DFT results

At the r2SCAN level, hydrogen interstitial (H_i) in a-In-Ga-Zn-O with In:Ga:Zn = 2:2:1 (remark: a learned potential made the glass; not checked against measurements; the RPA puts such levels lower in energy; some of its traps are shallow in r2SCAN, and may ionise in a larger cell) shows a standard deviation over samples of the transition level (+1/-1, between each charge's most stable site) of 0.20 eV.
At the HSE06 (relaxed in HSE06) level, a-Ga-Zn-O (Ga:Zn = 1:1) containing an H_i defect (remark: a learned potential made the glass; not checked against measurements; the RPA puts such levels lower in energy) shows a standard deviation over samples of the transition level (+1/-1, between each charge's most stable site, counting only the hydride at -1) of 0.15 eV and a standard deviation over samples of the transition level (+1/-1, between each charge's most stable site) of 0.14 eV.
According to r2SCAN, interstitial H in amorphous Ga-Zn oxide (Ga:Zn = 1:5) (remark: a learned potential made the glass; not checked against measurements; the RPA puts such levels lower in energy) has a standard deviation over samples of the transition level (+1/-1, between each charge's most stable site, counting only the hydride at -1) of 0.15 eV.
At the HSE06 (relaxed in HSE06) level, hydrogen interstitial (H_i) in a-In-Ga-Zn-O with In:Ga:Zn = 4:1:1 (remark: a learned potential made the glass; not checked against measurements; the RPA puts such levels lower in energy) shows a standard deviation over samples of the transition level (+1/-1, between each charge's most stable site, counting only the hydride at -1) of 0.17 eV.
At the HISS level, O vacancy in amorphous In–Ga–Zn–O with a cation ratio In:Ga:Zn of 5:1:6 (remark: a learned potential made the glass; not checked against measurements; some of its traps are shallow in r2SCAN, and may ionise in a larger cell) shows a standard deviation over samples of the transition level (+2/0, between each charge's most stable site) of 0.13 eV.
According to HISS, hydrogen interstitial (H_i) in a-In-Ga-Zn-O with In:Ga:Zn = 1:1:4 (remark: a learned potential made the glass; not checked against measurements) has a standard deviation over samples of the transition level (+1/-1, between each charge's most stable site, counting only the hydride at -1) of 0.16 eV.
According to HSE06 (relaxed in HSE06), interstitial H in amorphous In-Zn oxide (In:Zn = 1:5) (remark: a learned potential made the glass; not checked against measurements; the RPA puts such levels lower in energy) has a standard deviation over samples of the transition level (+1/-1, between each charge's most stable site, counting only the hydride at -1) of 0.19 eV.
According to HISS, missing oxygen atom in the amorphous Ga2O3 network (remark: a learned potential made the glass; not checked against measurements) has a standard deviation over samples of the transition level (+2/0, between each charge's most stable site) of 0.24 eV.